Calculated properties

With HSE06, we obtain for Cs3Rb3MnCl8 (R-3m) a sizes of the largest moments within atomic spheres (Mn) of 4.56 μB.